[GGA-PBEsol] isolated Ru adatom on Cu(100) under 3% biaxial compressive strain (remark: the same calculation in r2SCAN+rVV10 missed its lab check on metal adatoms): adsorption energy relative to the free atom (negative = bound) = -4.455 eV
[ωB97X-D3(BJ)] gaseous TaH(BH2NC(CH3)3)(N(CH3)2)3: μ = 2.48 D
[r²SCAN-D4//ωB97X-D3(BJ)] the gas-phase dissociative electron attachment e⁻ + TaCl4(OtBu) → TaCl3(OtBu) + Cl⁻ (remark: not checked against measurements): thermochemical onset at 0 K = 0.46 eV
[ωB97M-V//ωB97X-D3(BJ)] HCN⁺ + H dissociation pathway of isolated HCNH⁺, parent molecule: iminomethyl radical (remark: not checked against measurements): E_diss at 0 K = 7.13 eV
[r²SCAN on HSE06 geometries] diamond cubic Si (Fd-3m), V_Si-Al_Si, charge -2, spin 1/2, about C2h symmetry, nucleus: Si with 4 Si at 2.34 to 2.37 Å, 2.36 Å from the atom with the most spin, mean of 4 alike (remark: the isotropic part lacks core polarization): ²⁹Si Fermi contact term = -4.68 MHz, anisotropic ²⁹Si hyperfine constant b (A∥ = a + 2b) = -2.67 MHz
[dielectric-dependent range-separated hybrid r²SCAN] K adsorbed on free-standing single-layer 2H-WSe2 (remark: a shallow level, mostly set by the cell's size; depends on the cell's size; such values missed their lab check): (+/0) donor level above the valence band = 1.89 eV, donor ionization energy (+/0) = 0.69 eV, ε(+1/0) − E_vac = -3.88 eV
[r²SCAN+rVV10] Ga0.75Sc0.25N in the flat-layer P6_3/mmc-type hexagonal structure (planarity imposed), 33.3% of cation sites occupied by Al, unstressed, disorder represented by a single Ga20Al16Sc12N48 quasirandom cell (remark: not checked against measurements): relative energy with respect to the wurtzite phase = 209.2 meV per formula unit
[r²SCAN+rVV10] polar orthorhombic (Pca21) Hf0.5Zr0.5O2 with Gd on 3.12% of the cation sites and Ta on 3.12% of the cation sites, stress-free, one quasi-random Hf15Zr15GdTaO64 cell, single domain, axis 1 the long one and 3 along the polarization as counted from fluorite: clamped-ion contribution to the piezoelectric constant e33 = 0.64 C/m², ionic contribution to the piezoelectric coefficient e33 = -2.23 C/m², clamped-ion elastic modulus C33 = 436 GPa